Calculated properties

With hybrid DFT (HSE06), we obtain for a neutral Sn vacancy in SnSi5C6 [P-4m2, #115] (supercell size: 48 atoms) (remark: doubtful) a total spin moment per cell of 2 μ_B and a largest local spin magnetic moment μ_spin of 0.218 μ_B.

Calculations on Cd replacing Al (site 2 of 4) in ScIn3Al4N8 [P3m1, #156] (dopant: Cd, 25%) with DFT (LDA) (remark: doubtful) yield a total spin moment per cell of 0.217 μ_B and a largest local spin magnetic moment μ_spin of 0.134 μ_B.

With r2SCAN+D4, we obtain for a neutral Te vacancy in LaTeO4F [C2/m, #12] (supercell size: 28 atoms) a total spin moment per cell of 2 μ_B and a largest local spin magnetic moment μ_spin of 0.861 μ_B.

Calculations on Mn substituting for Fe in H2FePO5 [C2/c] (1 in 4) with DFT (LDA) (remark: not the ground state) yield a total spin moment per cell of 19 μ_B and a largest local spin magnetic moment μ_spin of 4.174 μ_B.

With DFT (r2SCAN), we obtain for a neutral Cs vacancy in CsH6AsC2Se2 [C2/c] (48-atom cell) a total spin moment per cell of 1 μ_B and a largest local spin magnetic moment μ_spin of 0.104 μ_B.

With hybrid DFT (HSE06), we obtain for a neutral O vacancy in Ba2CaFeO6 [Fm-3m, #225] (supercell size: 30 atoms) a total spin moment per cell of 10 μ_B and a largest local spin magnetic moment μ_spin of 2.724 μ_B.

Calculations on a neutral Ga vacancy (site 1 of 2) in ordered In0.25Ga0.75N [Pmm2, #25] (supercell size: 32 atoms) with DFT (PBEsol) yield a total spin moment per cell of 3 μ_B and a largest local spin magnetic moment μ_spin of 0.479 μ_B.

Calculations on Bi substituting for Ti in MgTiF6 [P-31c] (1 in 6) with DFT (r2SCAN) yield a total spin moment per cell of 1 μ_B and a largest local spin magnetic moment μ_spin of 0.244 μ_B.

With r2SCAN+D3(BJ), we obtain for In replacing Si in V2Si2O7 [C2/m, #12] (1-in-6 replacement) a total spin moment per cell of 11 μ_B and a largest local spin magnetic moment μ_spin of 1.589 μ_B.

Calculations on Zr substituting for Mo in wolframite-type MgMoO4 [P2/c] (25% Zr) with DFT (PBEsol) yield a total spin moment per cell of 2 μ_B and a largest local spin magnetic moment μ_spin of 0.300 μ_B.

With MS-B86bl, we obtain for Te substituting for S (2-fold site) in RbFeS2 [C2/m] (1 in 20) a total spin moment per cell of 0.000 μ_B and a largest local spin magnetic moment μ_spin of 2.934 μ_B.

With revTPSS, we obtain for a neutral Ga vacancy (site 3 of 3) in ordered Ga0.75Al0.25N [R3m, #160] (supercell size: 32 atoms) a total spin moment per cell of 3 μ_B and a largest local spin magnetic moment μ_spin of 0.518 μ_B.

With GAM, we obtain for a neutral Nb vacancy in NbOCl2Br [C2, #5] (supercell size: 30 atoms) a total spin moment per cell of 1 μ_B and a largest local spin magnetic moment μ_spin of 0.401 μ_B.

With DFT (PBEsol), we obtain for a neutral Zn vacancy (site 1 of 5) in MgZn5SSe5 [Cm] (36-atom cell) (remark: doubtful) a total spin moment per cell of 0.351 μ_B and a largest local spin magnetic moment μ_spin of 0.056 μ_B.

Calculations on Lu replacing Ti in anatase (titanium(IV) oxide) (1-in-10 replacement) with rev-vdW-DF2+U (remark: doubtful: the moment doesn't fit the electron count, so bands are partly filled on this k-mesh) yield a total spin moment per cell of 0.891 μ_B and a largest local spin magnetic moment μ_spin of 0.087 μ_B.

Calculations on Hg substituting for In in Cs2RbInI4 [P2/m] (1 in 4) with mBEEF yield a total spin moment per cell of 1.006 μ_B and a largest local spin magnetic moment μ_spin of 0.351 μ_B.